Simulation summary

When intermetallic Mn2CoSn in F-43m (+2% biaxial strain in the (111) plane) is calculated with HSE06 (remark: doubtful: the run may have ended in a false, metastable or unconverged electronic or spin state), the spin polarisation near the Fermi level is -63.78 % and the largest on-site spin moment is 4.096 μ_B.